First-principles data

crystal & space group & measured & method & result \\
\hline
intermetallic Ti3Ni2Zn3 & P4/mmm, #123 & - & r2SCAN, for its lowest face & specific surface energy 1.25 J m⁻²; WF 3.78 eV \\
cobalt ruthenium oxide (Co3RuO8) & Immm, #71 & - & r2SCAN, for its lowest face & specific surface energy 1.05 J m⁻²; WF 6.81 eV \\
Zr6AlTe2 & P-62m & - & r2SCAN, for its lowest face & specific surface energy 1.16 J m⁻²; WF 3.60 eV \\
intermetallic HoCu4Al8 & I4/mmm, #139 & - & r2SCAN+rVV10, for its lowest face & specific surface energy 1.29 J m⁻²; WF 4.25 eV \\
lithium niobium sulfide (Li9Nb14S28) & P-1, #2 & - & r2SCAN, for its lowest face & specific surface energy 0.36 J m⁻²; WF 3.31 eV \\
intermetallic CaNiIn2 & Cmcm, #63 & - & r2SCAN+rVV10, for its lowest face & specific surface energy 0.93 J m⁻²; WF 2.84 eV \\
niobium nickel arsenide (NbNiAs) & Pnma, #62 & - & r2SCAN, for its lowest face & specific surface energy 1.45 J m⁻²; WF 4.50 eV \\
intermetallic Ti3RuPd4 & P4/mmm, #123 & - & r2SCAN, for its lowest face & specific surface energy 1.81 J m⁻²; WF 4.64 eV \\
Sr7Mn4O15 & P21/c & - & r2SCAN+U, for its lowest face & specific surface energy 0.99 J m⁻²; surface ionization energy 3.83 eV \\
anti-NiAs-type NbN & - & NbN (phase not stated): work function 3.92 eV & r2SCAN, for its lowest face & specific surface energy 2.40 J m⁻²; WF 3.72 eV \\
Y5Ge3C & P6_3/mcm, #193 & - & r2SCAN, for its lowest face & specific surface energy 1.07 J m⁻²; WF 2.48 eV \\
intermetallic ScPt8 & I4/mmm, #139 & - & r2SCAN, for its lowest face & specific surface energy 1.74 J m⁻²; WF 5.22 eV \\